{"formula": "La₄AsTe₃", "sg": "R3̄m", "xc": "OFR2", "remark": "doubtful: the k-mesh, or the interpolation on it, may be too coarse", "density of states within about 0.2 eV of the Fermi energy [states/eV per atom]": 0.550}
{"formula": "Zn₄Ag₃", "sg": "I4/mmm", "xc": "OFR2", "density of states within about 0.2 eV of the Fermi energy [states/eV per atom]": 0.228}
{"formula": "InNi₅", "sg": "P6̄2m", "xc": "MS-B86bl", "density of states within about 0.2 eV of the Fermi energy [states/eV per atom]": 1.159, "spin polarisation of the electronic states near the Fermi level [%]": -58.05, "largest atomic spin magnetic moment [μ_B]": 0.518}
{"formula": "La2Al2Pb3Ge", "sg": "P3m1", "case": "-0.8% uniaxial strain along [11-20]", "xc": "DFT-r2SCAN", "density of states within about 0.2 eV of the Fermi energy [states/eV per atom]": 0.504}
{"formula": "MnRu2PtNi4", "sg": "P4/mmm", "case": "on the lattice of MnFe2PtNi4", "xc": "DFT-r2SCAN", "density of states within about 0.2 eV of the Fermi energy [states/eV per atom]": 1.175, "spin polarisation of the electronic states near the Fermi level [%]": -17.13, "largest atomic spin magnetic moment [μ_B]": 3.494}
{"formula": "Be₅Fe", "sg": "F4̄3m", "case": "uniaxial [001] strain of -1.5%", "xc": "DFT-PBEsol", "density of states within about 0.2 eV of the Fermi energy [states/eV per atom]": 0.535, "spin polarisation of the electronic states near the Fermi level [%]": -54.30, "largest atomic spin magnetic moment [μ_B]": 1.267, "MAE (positive for easy axis) [meV atom⁻¹]": -0.011, "magneto-crystalline anisotropy energy (MAE) per volume (positive values favour an easy axis) [MJ/m³]": -0.216, "μ_orb of the most magnetic element [μ_B]": 0.091}
{"formula": "CaNiSi2", "sg": "P63/mmc", "case": "+1% uniaxial strain along [0001]", "xc": "r2SCAN+rVV10", "density of states within about 0.2 eV of the Fermi energy [states/eV per atom]": 0.294, "elastic strain energy [meV atom⁻¹]": 0.557, "stress along the uniaxial loading direction (positive for tension) [GPa]": 1.045}
{"formula": "Ti₂VMo₂", "sg": "R3̄m", "case": "2 GPa", "xc": "vdW-DF3-opt2", "density of states within about 0.2 eV of the Fermi energy [states/eV per atom]": 1.280}